| crystal | space group | system | theory | result |
|---|---|---|---|---|
| Fe2 Si2 Th1 | I4/mmm | -3.6% uniaxial strain along [100] | DFT (PBEsol) | lowest q = 0 optical phonon frequency ν_opt (minus sign if imaginary) 136.8 1/cm |
| ordered In0.5Al0.5Se0.25S0.75 | C2/m | C2/m order with 60% unlike pairs | vdW-DF-cx | DOS near EF (about ±0.4 eV) 0.084 states/eV per atom |
| As2 C1 Si1 | Pmn21 | - | DFT-LDA | theoretical Eg 0.00 eV |
| Ag1 Bi1 Br6 Cs2 | Fm-3m | at 4.5 GPa | DFT-LDA | hole effective mass (harmonic mean over directions) 0.255 m_0 |
| Ba2 Cu2 F2 S1 Te1 | P4mm | - | PET-MAD-S 1.6 (machine-learned potential) | G_VRH 24.10 GPa; isotropic Young's modulus in the Voigt–Reuss–Hill (VRH) scheme 63.37 GPa; C11 103.8 GPa; C12 28.20 GPa; C13 43.32 GPa; C33 76.40 GPa |
| Zn2Ge | Fm-3m | - | MACE-MPA-0 (machine-learned potential) | volume per atom 18.3 Å3/atom |
| Ge1 La1 Pt1 | P63/mmc | on the lattice of LaCuGe | DFT (PBEsol) | DOS near EF (about ±0.2 eV) 0.947 states/eV per atom |
| C2H12Ga2N2 | P21/c | at 1 GPa | rVV10 | theoretical Eg 4.52 eV |